Computed values

PET-OMat-S (machine-learned potential) predicts that a SrCuSn$_{2}$(001) slab (#63) (6.8 Å thick film) has a surface energy of 0.65 J/m^2.
r²SCAN gives a V$_{2}$IrC(11$\bar{2}$0) slab (#160) (4.2 Å thick film) a surface energy of 3.28 J/m^2.
r²SCAN predicts that a Pt$_{2}$Pd$_{8}$Bi(100) slab (#12) (20.7 Å thick film) has a surface energy of 2.02 J/m^2.
GGA-PBEsol predicts that the (110) facet of silver chloride (AgCl) (#136) (12.5 Å thick film) (remark: doubtful: the cells may differ in a second way, such as a distortion that only some of them made, so their differences needn't come from the stated change) has a surface energy of 0.12 J/m^2.
r²SCAN predicts that a Mo$_{2}$IrCo(110) slab (#123) (5.7 Å thick film) has a surface energy of 3.24 J/m^2.
HISS gives an Au$_{2}$Cu$_{8}$Ge(110) slab (#12) (9.6 Å thick film) (remark: doubtful: it includes the strain energy of another functional's geometry) a surface energy of 1.23 J/m^2.
GGA-PBEsol predicts that the (001) surface of NbNiB2 (Pnma) (8.1 Å film) has a surface energy of 3.28 J/m^2.
BEEF-vdW predicts that a Co$_{5}$CuGa$_{4}$(101) slab (#123) (11.1 Å thick film) (remark: doubtful: it includes the strain energy of another functional's geometry) has a surface energy of 2.09 J/m^2.
SevenNet-0 (machine-learned potential) predicts that the (100) surface of Be2Y2SiO7 (P-421m) (7.3 Å film) has a surface energy of 1.12 J/m^2.
rev-vdW-DF2 gives the (100) surface of LaScPt2Zn (I-4m2) (8.1 Å film) (remark: doubtful: it includes the strain energy of another functional's geometry) a surface energy of 1.37 J/m^2.
LDA gives a UCoSn(10$\bar{1}$0) slab (#189) (12.0 Å thick film) (remark: doubtful: it includes the strain energy of another functional's geometry) a surface energy of 1.67 J/m^2.
HSE gives a NbW$_{2}$Mo$_{8}$(100) slab (#12) (16.8 Å thick film) (remark: doubtful: it includes the strain energy of another functional's geometry) a surface energy of 3.88 J/m^2.
HSEsol predicts that a Hf$_{6}$MoAl(100) slab (#139) (9.0 Å thick film) (remark: doubtful: it includes the strain energy of another functional's geometry) has a surface energy of 1.97 J/m^2.
r²SCAN predicts that the (10-10) surface of AuNiBi2 (P-3m1) (11.3 Å film) has a surface energy of 0.55 J/m^2.
HSE gives the (100) surface of Ru2CuAl3 (Pmma) (10.4 Å film) (remark: doubtful: it includes the strain energy of another functional's geometry) a surface energy of 2.19 J/m^2.
PET-MAD-S 1.6 (machine-learned potential) gives a BaScAuS$_{3}$(110) slab (#63) (3.8 Å thick film) a surface energy of 0.61 J/m^2.
r2SCAN+SOC gives a WMo(111) slab (#227) (7.3 Å thick film) a surface energy of 3.82 J/m^2.
PET-OMat-S+D3(BJ) (machine-learned potential) predicts that monoclinic Li2UTe3 (010) (#12) (thickness t = 12.7 Å) has a surface energy of 1.02 J/m^2.
GGA-PBEsol gives a Pt$_{4}$Cu(10$\bar{1}$1) slab (#166) (9.4 Å thick film) a surface energy of 2.18 J/m^2.
HSE03+SOC gives a BaMg$_{2}$Ge$_{2}$(100) slab (#139) (6.9 Å thick film) (remark: doubtful: it includes the strain energy of another functional's geometry) a surface energy of 0.93 J/m^2.
mBEEF gives a Sc$_{4}$RhPd$_{3}$(110) slab (#123) (11.3 Å thick film) (remark: doubtful: it includes the strain energy of another functional's geometry) a surface energy of 1.31 J/m^2.
r2SCAN+D3(BJ)-ATM predicts that the (010) surface of SrScAgSeTe2 (Cmcm) (14.1 Å film) has a surface energy of 0.77 J/m^2.
r²SCAN gives the (001) surface of Hf2TaNbGe2 (Immm) (22.0 Å film) a surface energy of 1.90 J/m^2.
SevenNet-l3i5 (machine-learned potential) gives the (10-10) surface of La3Pt2CuIn3 (P-62m) (6.7 Å film) a surface energy of 0.77 J/m^2.